First-principles data

[r2SCAN+rVV10] rhombohedral Br2Zn [R-3m, no. 166]: bulk modulus = 26 GPa